crystal, space group, case, method, remark, result
TeSe₂, "R-3m, rhombohedral", "F_{Se}, under the most favorable growth conditions for the defect", r²SCAN+rVV10 with HSE06 band edges, -, formation energy with Fermi level at valence band top (charge +1) 0.15 eV; formation energy with Fermi level at valence band top (charge 0) 0.56 eV; formation energy with Fermi level at valence band top (charge -1) 1.36 eV
Y₁₀Sn₃Sb₃(10-11), "P-62m, hexagonal", "top layer half a layer of YSn, then Y", r2SCAN, -, work function 3.13 eV
tetragonal YbC₂(1 0 1), -, "top layer half a layer of Yb, then C", r2SCAN, -, tensile surface stress averaged over directions -0.2 N/m
ZrI₂, "P2₁/m, monoclinic", -, HSE06, -, computed layer band gap 0.85 eV
FeCl₃, "P312, trigonal", -, r²SCAN+U+rVV10, -, layer electron affinity 5.87 eV; layer net moment 5 μB per formula unit; layer thickness between outermost nuclei 2.74 Å; layer strain when freed 0.3 %; layer spacing in the crystal 5.80 Å; shortest contact between layers 3.58 Å
pseudowollastonite-type BaGeO3, C2/c, "La on Ba's site, site 8f at 0.09 0.24 0.5", r²SCAN with HSE06 band edges, -, unpaired electrons (charge +1) 0.00; unpaired electrons (charge 0) 1; unpaired electrons (charge -1) 0.00
monoclinic ZrO2, P21/c, Si on Zr's site next to a vacancy of Zr, HSE06, Si_Zr–v_Zr(-4) may not be converged; v_Zr can rearrange into a lower defect, binding energy (positive if they attract) (Fermi level at mid-gap) 2.13 eV
CdSiN₂(1 0 2), "I-42d, tetragonal", "top layer N, then Cd₂Si₂N₂", r2SCAN, -, filled surface states above valence top 0.66 eV; empty surface states below conduction bottom 0.15 eV; tensile surface stress averaged over directions -0.5 N/m
marcasite-type RuAs₂(1 0 1), -, "top layer As, then Ru", r2SCAN, -, work function 4.85 eV
NiSi3P4, I-42m, "(110) surface, ending in NiSiP2 over Si2P2", r2SCAN, -, work function 5.05 eV
LaBiO₄, "C2/c, monoclinic", Oᵢ, HSE06, -, transition level above valence band (0/-1) 2.38 eV; transition level below conduction band (0/-1) 0.07 eV
columbite-type MgV2O6, Pbcn, V vacancy, r²SCAN with HSE06 band edges, -, transition level above valence band (+1/0) 0.82 eV; transition level below conduction band (+1/0) 2.74 eV; transition level above valence band (0/-1) 2.09 eV; transition level below conduction band (0/-1) 1.47 eV; transition level above valence band (-1/-2) 2.30 eV; transition level below conduction band (-1/-2) 1.26 eV
ordered Hf₀.₅Zr₀.₅O₂, "Pc, monoclinic", "La_{Hf}–Y_{Hf}, ordered alloy phase", HSE06, -, net spin moment (charge 0) 0 μB; net spin moment (charge -2) 0 μB
GeTa₂O₆, "Cc, monoclinic", As_{Ge}, r²SCAN with HSE06 band edges, -, zero phonon line (hole capture at charge 0) 2.92 eV; relaxation energy (hole capture at charge 0) 0.54 eV; mean phonon energy (hole capture at charge 0) 83 meV; lower bound on the Huang Rhys factor (hole capture at charge 0) 6.5; classical barrier to nonradiative capture (hole capture at charge 0) 2.60 eV; emission peak if radiative (hole capture at charge 0) 2.38 eV
α-quartz SiO₂, "P3₂21, trigonal", Hf_{Si}–Liᵢ, HSE06, -, binding energy (positive if they attract) (Hf_Si(0) + Li_i(+1) → Hf_Si–Li_i(+1)) 0.10 eV
α-Cu₂P₂O₇, -, "V_{P}×, P-rich regime", r2SCAN, -, unrelaxed formation energy 14.99 eV; change of net moment 1 μB